Computed values

1. Fe2Pd8Ag [C2/m, #12]: DFT-r2SCAN 3d-projected local density of states at the Fermi level per eV per iron atom 0.82, 4d-projected local density of states at the Fermi level per eV per palladium atom 0.43, 4d-projected local density of states at the Fermi level per eV per silver atom 0.096